DFT results

compound; space group; case; theory; remark; ⁹¹Zr anisotropic hyperfine coupling constant b (A∥ = a + 2b) [MHz]
monoclinic ZrO2; -; complex of the F interstitial and F incorporated on the O sublattice (F(i)–F(O)), charge +1, spin 1/2, on the O site with 3 Zr at a mean 2.09 Å, about C1 symmetry, nucleus: Zr with 6 O at 2.05 to 2.29 Å and 2 F at 2.25 to 2.30 Å, 2.29 Å from the atom with the most spin; PBEsol on HSE06 geometries; the isotropic part lacks core polarization; 0.39
ZrHfO4; Pc; complex of Ta incorporated on the Hf sublattice and Al incorporated on the Hf sublattice (Ta(Hf)–Al(Hf)), polar orthorhombic phase, Hf and Zr in alternate (001) planes, charge -1, spin 1/2, about C1 symmetry, nucleus: Zr with 7 O at 2.02 to 2.31 Å, 3.43 Å from the atom with the most spin; HSE; "hardly checked against measurements for such a metal; the isotropic part lacks core polarization"; -0.49